Computed values

With r2SCAN ΔSCF on r2SCAN+rVV10 geometries, we obtain for a surface W atom (bonded to 10 W, and to O of the adsorbate; 0.1 Å above the adsorbate-free surface's top heavy atom; one of 2 alike) beside intact adsorbed W(CO)6 on adsorbate-free W (110) facet (surface coverage 0.88 nm⁻²) (remark: its lab check passed, but had no case like this; partly dissociated, with a bond stretched by over 18%; at best metastable, as a reacted form is lower) a core-level W 4f7/2 binding energy (from the Fermi level, calibrated to one measured line) of 31.38 eV, a core-level W 4f7/2 binding-energy shift (relative to the substrate's own line) of -0.02 eV, an initial-state part of the W 4f7/2 shift (relative to the substrate's own line) of 0.18 eV and a final-state (screening) part of the W 4f7/2 shift (relative to the substrate's own line) of -0.20 eV.